formula & space group & system & theory & remark & result \\
\hline
Nb₂Al & P4₂/mnm, no. 136 & - & rev-vdW-DF2 & not checked against measurements & Gibbs energy of formation, harmonic approximation, 200 °C -0.256 eV atom⁻¹; Gibbs energy of formation, harmonic approximation, 300 °C -0.250 eV atom⁻¹; Gibbs energy of formation, harmonic approximation, 400 °C -0.245 eV atom⁻¹ \\
free-standing (100) slab of antipolar orthorhombic (Pbca) ZrO₂ with 6 cation layers & - & indexed on a 10.1 × 5.3 × 5.1 Å cell, in-plane lattice relaxed, with areas as cut, bare & LDA on r2SCAN+rVV10 geometries & not checked against measurements & surface energy σ (mean of both faces) 1.95 J/m^2; relative energy with the bulk monoclinic (P21/c) phase set to zero 569.5 meV per cation; bulk energy of the parent phase with respect to monoclinic P21/c bulk 26.4 meV per cation; unsigned vacuum potential jump ΔV_vac between opposite faces 0.00 eV \\
one He atom on free-standing monolayer 1H-MoS2 with two S vacancies, one in each face and as close as they can be & - & - & r2SCAN+rVV10 & bonds of the sheet break open & ZPE corr. at the pass-through TS vs. free gas 0.101 eV \\
4-atom Cu cluster on α-cristobalite SiO₂(101) with 4.9 F per 100 Å² & - & unreacted with the surface & DFT-PBEsol & the same calculation in r2SCAN+rVV10 missed its lab check & energy of the heaped or upright form less the flat-lying form -0.15 eV \\
Si(111) with a monolayer of H (one on each outermost Si atom) & - & etch step (*Si)3Si• + SF4(g) → (*Si)3SiF + SF3(g) (the dangling bond taking F from SF4), 1.15 nm² cell & r2SCAN+rVV10 & a structure isn't fully relaxed; its k-points omit Γ, so the gap may be too wide & highest occupied orbital energy ε_HOMO of the slab relative to E_vac (post-step, any volatile product removed) -5.25 eV; lowest unoccupied orbital energy ε_LUMO of the slab relative to E_vac (post-step, any volatile product removed) -3.83 eV \\
ligand-exchange reaction NbCl₅ + Al(N(CH₃)₂)3 → Nb(N(CH₃)₂)Cl₄ + Al(N(CH₃)₂)2Cl in the gas phase & - & - & ωB97M-V//ωB97X-D3(BJ) & not checked against measurements & reaction enthalpy ΔHr (298 K) -91.1 kJ mol⁻¹; ΔG_rxn (100 °C, 1 bar) -103.1 kJ mol⁻¹; ΔG_rxn (200 °C, 1 bar) -106.2 kJ mol⁻¹; ΔG_rxn (300 °C, 1 bar) -109.2 kJ mol⁻¹; ΔG_rxn (400 °C, 1 bar) -112.3 kJ mol⁻¹ \\
the reaction Rh(C2H4)2(acac)* → Rh(CH3C(O)CHC(CH2)O)(C2H4)2* + H* on Rh(111) precovered with 23.5 B per nm² & - & 1.57 nm² cell, acac: acetylacetonate & RPBE//rev-vdW-DF2 & the layer has a lower arrangement that the search missed; the search may have missed a lower arrangement of the layer; it binds differently on the clean surface; the clean surface's cell may differ in width & ΔEa,app (covered − clean), with gas-phase reference states 0.27 eV \\
InGaZnO₄ with an amorphous structure & - & In atom (bonded to 5 O; 2.08 Å from the defect) at an O vacancy (charge +2; the missing O was bonded to 2 In and 1 Zn; nearest metals Zn at 2.0 Å, In at 2.1 Å, In at 2.3 Å, Zn at 2.7 Å and Zn at 3.1 Å) & LAK on r2SCAN geometries & such values missed their lab check, which had only other elements; a learned potential made the glass; the sign means little, as η is near 1 & ¹¹⁵In NMR quadrupolar coupling parameter C_Q 178 MHz \\
HfO₂/SiO₂ bilayer on (001)-oriented Si₀.₇₅Ge₀.₂₅ epitaxially strained to the Si lattice & - & O atom (bonded to 3 Hf at 2.08 to 2.16 Å; 4.3 Å into the amorphous HfO2 from the SiO2/HfO2 interface nearest the channel's upper face) in a stack & DFT-HSE06 & one small model of the interface; the alloy is an ordered stand-in & q_O (IAO, ground state) -0.79 e \\
cleavage of the Si-N bond in Si(OH)₃-NH₂ (a Si3N4 model cluster) by aqueous F⁻ & - & 3 further explicit waters, etchant at 1 mol/L, an alternative to the lowest path found, associative path & DLPNO-CCSD(T)/CBS//B3LYP-D4 plus ωB97M-V/SMD solvation & this method missed its lab check; ωB97M-V's Si-N barriers are far below those from measured etch rates & ΔG‡ at 25 °C (maximum rise in G from the reactants or any prior minimum) 67.7 kJ mol⁻¹ \\
gaseous OsH3⁺ & - & triplet, cation of: osmium trihydride & ωB97X-D3(BJ) & - & Hirshfeld atomic charge of Os 0.79 e; Hirshfeld q_min(H) 0.04 e; highest q_Hirshfeld among the H atoms 0.08 e; Hirshfeld spin population ρ_spin(Os) 1.99; minimum H atomic spin population (Hirshfeld) 0.00; maximum Hirshfeld net spin (α − β) at any one hydrogen centre 0.01 \\
gas-phase dissociation AlCl(NMe3) → Al(NMe3) + Cl & - & - & B2GP-PLYP-D3(BJ)//ωB97X-D3(BJ) & not checked against measurements & BDE at 0 K 5.14 eV \\
zinc-blende ZnSe & F-43m & Cl on Se's site & r2SCAN with HSE06 band edges & this method missed its lab check & maximum stable charge state 1 e; lowest stable charge state q 0.00 e \\
aluminium phosphide & F-43m, no. 216 & vacancy-type Frank partial dislocation, Burgers vector 1/3⟨111⟩, line along ⟨110⟩, fault plane (111), lowest core structure found, dipole array with cores 19 Å apart & HSE06 on r2SCAN geometries & this method missed its lab check & E_HOMO − E_VBM(bulk) over both dislocation cores, with bulk Eg = 2.28 eV 1.27 eV; LUMO energy above the bulk valence-band edge, both cores considered, with a bulk bandgap of 2.28 eV 1.75 eV \\
tetragonal yttrium dicarbide & I4/mmm, no. 139 & r2SCAN structure & r2SCAN + spin-orbit coupling & - & (ρ₀λ)_a, constant mean free path 12.6 ×10⁻¹⁶ Ω m²; resistivity–mean free path product for transport along c, constant-λ approximation 8.14 ×10⁻¹⁶ Ω m²; resistivity-mean free path product ρλ in the constant-λ approximation (from the orientationally averaged conductivity) 10.6 ×10⁻¹⁶ Ω m² \\
Lu- and Ta-codoped o-HfO₂ (Pca2₁), Lu at 12.5% and Ta at 12.5% of the cation sublattice & - & stress-free, one quasi-random Hf24Lu4Ta4O64 cell & r2SCAN+rVV10 & - & mass density ρ 10.509 g/cc; effective polar phonon wavenumber 304 1/cm \\